Calculated properties

RbAgHgSe2 (C2/m), Ni substituting for Ag, 1 in 6 by r²SCAN+rVV10 (remark: doubtful: the moment doesn't fit the electron count, so bands are partly filled on this k-mesh) → net spin moment of the cell 1.111 μB, largest spin moment on one atom 0.966 μB
zinc-blende gallium phosphide, Cu_Ga center, 1 in 27 by DFT (r2SCAN) (remark: doubtful: the moment doesn't fit the electron count, so bands are partly filled on this k-mesh) → net spin moment of the cell 1.25 μB, largest spin moment on one atom 0.234 μB
CaP₂N₄ (Cc), neutral V_Ca center, 28-atom cell by hybrid DFT (HSE06) (remark: doubtful) → net spin moment of the cell 0.001 μB
AgNCO (P2₁/m), Sb_O center, 1 in 8 by r²SCAN+D3(BJ) → net spin moment of the cell 1 μB
NaTbS2 (R-3m), neutral Tb vacancy, 28-atom cell by DFT (r2SCAN) (remark: doubtful) → net spin moment of the cell 36.77 μB, largest spin moment on one atom 5.982 μB
Sr₄Zr₄O₁₁ (P1), neutral V_Sr center (site 1 of 4), 38-atom cell by DFT (r2SCAN) → net spin moment of the cell 2 μB, largest spin moment on one atom 0.054 μB
Sr₂MgPoO₆ (C2/m), neutral V_Sr center, 30-atom cell by WC → net spin moment of the cell 2 μB, largest spin moment on one atom 0.277 μB
Ga₆AlPAs₆ (R3m), neutral Cuᵢ center, 42-atom cell by DFT (PBEsol) (remark: doubtful) → net spin moment of the cell 0.038 μB, largest spin moment on one atom 0.005 μB
rock-salt gallium nitride (Fm3̄m), vanadium-on-Ga substitution, 1 in 16 by r²SCAN+D3(BJ)-ATM → net spin moment of the cell 1.998 μB, largest spin moment on one atom 1.712 μB
KSn₂I₅ (Fmmm), Al_Sn center, 1 in 8 by DFT (r2SCAN) → net spin moment of the cell 1 μB, largest spin moment on one atom 0.359 μB
Mg₃Zn₃S₂Te₄ (P1), Bi_Mg center (next to 2 S and 2 Te), 1 in 9 by r²SCAN+D3(BJ)-ATM → net spin moment of the cell 1 μB, largest spin moment on one atom 0.307 μB
MgCrGaS₄ (Imma), As_S center (next to 1 Cr, 2 Ga and 1 Mg), 1 in 16 by DFT (r2SCAN) (remark: doubtful: the moment doesn't fit the electron count, so bands are partly filled on this k-mesh) → net spin moment of the cell 11.67 μB, largest spin moment on one atom 2.896 μB
Sr₅SSe₄ (I4/mmm), neutral V_Sr center (next to 4 S and 2 Se), 30-atom cell by DFT (PBEsol) (remark: doubtful: the moment doesn't fit the electron count, so bands are partly filled on this k-mesh) → net spin moment of the cell 1.307 μB, largest spin moment on one atom 0.497 μB
barium metavanadate (C2/m), neutral Vac_O center (site 2 of 3), 27-atom cell by DFT (r2SCAN) → net spin moment of the cell 1.999 μB, largest spin moment on one atom 0.613 μB
barium sulfide (R3̄m), neutral V_Ba center, under +0.8% of biaxial strain in the (111) plane, 32-atom cell by DFT (PBEsol) (remark: doubtful) → net spin moment of the cell 0.249 μB, largest spin moment on one atom 0.035 μB
cadmium hexafluorozirconate (Fm3̄m), neutral Cd_Zr center, 32-atom cell by DFT (r2SCAN) → net spin moment of the cell 2 μB, largest spin moment on one atom 0.320 μB
wolframite-type nickel molybdate, Ta_Mo center, 1 in 4 by AM05 (remark: doubtful) → net spin moment of the cell 7.072 μB
α-PbO (P4/nmm), Y substituting for Pb, 1 in 16 by r²SCAN+rVV10 → net spin moment of the cell 1 μB, largest spin moment on one atom 0.060 μB
K2TlAsCl6 (R3), Sr substituting for K (site 1 of 2), 1 in 6 by DFT (PBEsol) → net spin moment of the cell 1 μB, largest spin moment on one atom 0.290 μB
MoVS₂Se₂ (P6̄m2), neutral Mo_Se center, 24-atom cell by hybrid DFT (HSE06) (remark: doubtful) → net spin moment of the cell 4 μB, largest spin moment on one atom 2.623 μB
perovskite potassium nickel trifluoride, Tl_K center, 1 in 6 by DFT (r2SCAN) → net spin moment of the cell 0.000 μB, largest spin moment on one atom 1.706 μB
Rb₂SiS₃ (C2/m), B_Si center, 1 in 6 by DFT (r2SCAN) → net spin moment of the cell 1 μB, largest spin moment on one atom 0.254 μB
LaCo (P63/mmc), neutral Co-on-La antisite, 32-atom cell by DFT (PBEsol) (remark: doubtful: the cell, or its vacuum, may be too small for this result) → net spin moment of the cell 8.396 μB
Mg₂Cd₃HgS₆ (Cm), Bi_S center (next to 3 Cd and 1 Mg), 1 in 18 by DSH → net spin moment of the cell 1 μB, largest spin moment on one atom 0.315 μB